DFT results

[r2SCAN] intermetallic GdPt4In(110) surface (space group F-43m), terminated by a half layer of Pt over GdPt2In: work function = 4.1 eV
[r²SCAN with HSE06 band edges] Al5C3N (space group P63mc), N_Al center, Wyckoff 2b, x = 1/3, y = 2/3, z = 0.89, at the chemical potential limit most favourable to the defect (remark: further charges may be stable): formation energy with Fermi level in mid gap = 5.08 eV
[r2SCAN] antiperovskite manganese copper nitride, Ti in dilute solid solution (remark: it replaces Mn; with a chemical potential of -0.18 eV for the replaced atom): heat of solution from its element = -1.28 eV
[r2SCAN] LaIrGe (lanthanum iridium germanide) (space group I41md), (001) surface plane, terminated by La over Ge and, on the other side, terminated by Ir over Ge: mean surface energy = 1.53 J/m², mean tensile surface stress averaged over directions = -0.5 N/m